First-principles data

Within r2SCAN on r2SCAN+rVV10 geometries, a freestanding ZrO2 membrane with (101) faces and 5 cation layers, derived from the tetragonal P42/nmc polymorph (indexed on a 3.6 × 3.6 × 5.2 Å cell, with 3 HCl taken up on each face per 45 Å² cell) (remark: not checked against measurements) is found to have a specific surface energy (mean of both faces, relative to the crystal and free HCl at 0 K) of -0.19 J/m2, an E − E_ref (ref.: bulk monoclinic P21/c with isolated HCl at 0 K) of 26.2 meV per cation, an E(parent bulk) − E(monoclinic P21/c bulk) of 79.8 meV per cation and an integral adsorption energy per HCl, starting from the uncovered film (negative for exothermic uptake) of -1.350 eV.

an unsupported (110) nanosheet comprising 8 cationic layers of orthorhombic Pca21-Hf0.5Zr0.5O2 (polar axis c, Hf and Zr in alternate planes, with 1 H2O taken up on each face per 37 Å² cell) was studied in one-shot HSE06 on r2SCAN+rVV10 orbitals and geometries (remark: the same calculation in r2SCAN+rVV10 missed its lab check), where its specific surface energy (mean of both faces, relative to the crystal and free H2O at 0 K) equals 0.70 J/m2 and its integral adsorption energy per H2O, starting from the uncovered film (negative for exothermic uptake) equals -2.042 eV.

a free-standing (100) film of 8 cation layers cut from antipolar orthorhombic (Pbca) HfO2 (indexed on a 10.0 × 5.2 × 5.0 Å cell, bare) was studied in PBEsol on r2SCAN+rVV10 geometries (remark: not checked against measurements), where its specific surface energy (mean of both faces) equals 1.95 J/m2, its E − E(bulk monoclinic P21/c) equals 441.9 meV per cation, its E(parent bulk) − E(monoclinic P21/c bulk) equals 42.3 meV per cation and its size of the vacuum-level shift from one face to the other equals 0.00 eV.